Computed values

Within r2SCAN, RuRhSn4 in #140 is found to have a mean Bader charge (Ru) of -0.71 e, a mean Bader charge (Rh) of -0.71 e and a mean Bader charge (Sn) of 0.36 e.
Within r2SCAN+U, Cs2RbV3F12 in #2 is found to have an energy above hull of 0.0 meV/atom and a density of 3.94 g/cm³.
Within r2SCAN, LaV6Sn6 in #191 is found to have an elastic constant (C11) of 145 GPa, an elastic constant (C12) of 27.6 GPa, an elastic constant (C13) of 40.2 GPa, an elastic constant (C33) of 233 GPa and an elastic constant (C44) of 72.3 GPa.
Within r2SCAN, Sr2RhIrGa4 in #38 is found to have a unscreened plasma energy of free electrons of 4.48 eV, a least unscreened plasma energy over polarisations of 2.72 eV, a lowest plasmon of 13.13 eV, a plasmonic quality −ε1/ε2 at 633 nm of 0.73, a sunlight absorbed by an opaque piece of 40 % and a daylight through a 10 nm film of 42 %.
rhombohedral BN was studied in r2SCAN+rVV10, where its electron mass (in the ab plane) equals 0.43 m_e and its electron mass (along c) equals 0.78 m_e.
Within r2SCAN+U, double perovskite Sm2NiMnO6 is found to have a shear modulus of 87.4 GPa, a Young's modulus of 227 GPa, a Poisson ratio of 0.30, a density of 7.55 g/cm³, a hydrostatic bulk modulus of 185 GPa and a universal anisotropy index of 0.28.
Ti4Ru5Ga in #123 was studied in r2SCAN, where its states at the Fermi level equals 0.21 per eV per atom.
Within r2SCAN shifted to the HSE06 gap, NaAlGe2O6 in #15 is found to have a refractive index at 589 nm (along a) of 1.64, a refractive index at 589 nm (along b) of 1.64 and a refractive index at 589 nm (perpendicular to the ab plane) of 1.65.
Within r2SCAN+U, LaTiF6 in #71 is found to have an electrons per atom (filled shells, La 5d) of 0.8, a band centre from the valence band top (filled shells, La 5d) of -6.28 eV, an electrons per atom (filled shells, La 4f) of 0.2, a band centre from the valence band top (filled shells, La 4f) of -5.67 eV, an electrons per atom (filled shells, Ti 3d) of 1.9 and a band centre from the valence band top (filled shells, Ti 3d) of -3.66 eV.
Within r2SCAN+rVV10, C16H40CuN14 in #87 is found to have a nearest neighbours (C–H) of 1.09 Å, a nearest neighbours (N–N) of 1.16 Å, a nearest neighbours (C–N) of 1.52 Å and a nearest neighbours (Cu–N) of 1.97 Å.
NaPb2MnF11 in #12 was studied in HSE06, where its calculated least direct gap equals 1.46 eV and its calculated band gap with spin-orbit coupling equals 1.46 eV.
Pu2Pt2Sn in #127 was studied in r2SCAN, where its electrons per atom (filled shells, Sn 5s) equals 1.3, its band centre from the Fermi level (filled shells, Sn 5s) equals -7.41 eV, its electrons per atom (filled shells, Sn 5p) equals 2.4 and its band centre from the Fermi level (filled shells, Sn 5p) equals -2.74 eV.
Within r2SCAN, Y2ZnPdO6 in #14 is found to have an energy above hull of 24 meV/atom, a cohesive energy of 5.54 eV/atom and a density of 6.45 g/cm³.
Within r2SCAN+SOC, Y2MgFe2 in #65 is found to have a spin magnetisation of 0.42 T.
Y4BiSeS2 in #10 was studied in r2SCAN, where its interband ε2 (3 eV) equals 7.0 and its interband ε2 (5 eV) equals 6.3.
La2ScHfP4 in #10 was studied in r2SCAN, where its electrons per atom (filled shells, P 3p) equals 3.9 and its band centre from the Fermi level (filled shells, P 3p) equals -2.87 eV.
Sr2La6Cu3TiO16 in Cmmm was studied in r2SCAN, where its nearest neighbours (Cu–O) equals 1.90 Å, its nearest neighbours (Ti–O) equals 1.90 Å, its nearest neighbours (La–O) equals 2.29 Å and its nearest neighbours (Sr–O) equals 2.61 Å.
V4Ru3Ir in Pmmm was studied in r2SCAN, where its calculated band gap with spin-orbit coupling equals 0.00 eV.
Within r2SCAN+rVV10, Li2PbIrBr8 in P2/m is found to have a nearest neighbours (Ir–Br) of 2.49 Å, a nearest neighbours (Li–Br) of 2.72 Å and a nearest neighbours (Pb–Br) of 2.89 Å.
CuMg2GeSe4 in I-42m was studied in r2SCAN+rVV10, where its bulk modulus equals 54 GPa.
Within r2SCAN+SOC, La2GeBrCl in #156 is found to have a valence spin splitting of 0.00 meV, a conduction spin splitting of 0.00 meV and a conduction spin splitting coefficient α of 0.06 eV Å.
RbNb3VCl11 in #62 was studied in HSE06, where its sizes of the largest moments within atomic spheres (V) equals 2.46 μB and its sizes of the largest moments within atomic spheres (Nb) equals 0.22 μB.
Within r2SCAN+rVV10, CrSeI in #63 is found to have a mean spins with what they induce (Cr) of 3 μB.
Within r2SCAN+rVV10, C14H11BrN2O4 in #2 is found to have a mean Bader charge (C) of 0.22 e, a mean Bader charge (H) of 0.13 e, a mean Bader charge (O) of -0.85 e, a mean Bader charge (N) of -0.50 e and a mean Bader charge (Br) of -0.04 e.
Within r2SCAN, AgCu6VMo5O24 in #1 is found to have a nearest neighbours (V–O) of 1.62 Å, a nearest neighbours (Mo–O) of 1.71 Å, a nearest neighbours (Cu–O) of 1.89 Å and a nearest neighbours (Ag–O) of 2.22 Å.
Within r2SCAN, AgSn in #11 is found to have an absorption of a small sphere in water (400 to 700 nm) of 12 μm²/μm³ and an absorption of a small sphere in water (700 to 1350 nm) of 2.9 μm²/μm³.
Within r2SCAN+rVV10, SnGe2F8 in C2/m (remark: elastically unstable) is found to have an elastic constant (C44) of 0.2 GPa, an elastic constant (C55) of 12.0 GPa, an elastic constant (C66) of 0.2 GPa, an elastic constant (C15) of 1.4 GPa, an elastic constant (C25) of 5.9 GPa and an elastic constant (C35) of 1.1 GPa.
CoBi2 in #12 was studied in r2SCAN+rVV10, where its mean Bader basin volume (Co) equals 13.5 Å³ and its mean Bader basin volume (Bi) equals 28.9 Å³.
KCuFeS2 in #119 was studied in r2SCAN, where its electron density of states mass equals 0.99 m_e, its effective density of conduction states at 300 K equals 2.5e+19 per cm³, its distance to the next conduction band of its spin equals 0.27 eV, its hole mass equals 5.0 m_e, its hole density of states mass equals 5.6 m_e and its effective density of valence states at 300 K equals 3.3e+20 per cm³.
Within r2SCAN, Hf5ZrAl3 in #193 is found to have a mean Bader basin volume (Hf) of 19.2 Å³, a mean Bader basin volume (Zr) of 17.9 Å³ and a mean Bader basin volume (Al) of 21.6 Å³.
The 121Sb Mössbauer parameters of NaRa4Sb3O12 in #229 was studied in r2SCAN, where its isomer shift against InSb (Sb) equals 6.59 mm/s, its quadrupole coupling (Sb) equals 14.59 mm/s, its field gradient Vzz (Sb) equals -33.3 ×10²¹ V/m² and its field gradient's asymmetry (Sb) equals 0.00.
Within r2SCAN, CaCuSi in #194 is found to have a site moments (Cu) of 0.04 μB and a site moments (Si) of 0.04 μB.